DFT results

HSE06 gives a neutral Tl vacancy in Rb4TlF5 (I4) (40-atom cell, chemical potentials of the pure elements) an energy of formation of 2.00 eV.
LDA predicts that a neutral vanadium-on-Mo antisite defect in V2Mo (Fd-3m) (Mo-rich environment, 24 atoms per supercell) (remark: doubtful: it includes the strain energy of another functional's geometry) has an energy of formation of 0.13 eV.
r2SCAN+SOC gives a neutral Se vacancy (next to 1 Ta and 2 Zr) in a sheet of HfZrTa2Se8 (36-atom cell, from the pure elements) (remark: doubtful: it includes the strain energy of another functional's geometry) an energy of formation of 2.58 eV.
PET-OMAD-S (machine-learned potential) predicts that a neutral In-on-Ga antisite defect (5-fold site) in ordered Sc0.375In0.375Ga0.25N (Cm) (48-atom cell, chemical potentials of the pure elements) has an energy of formation of 0.56 eV.